{"compound": "NiPdP4 (nickel palladium phosphide)", "space_group": "#2", "system": "(100) slab, spin polarization neglected", "method": "r²SCAN+rVV10", "work function [eV]": 5.3}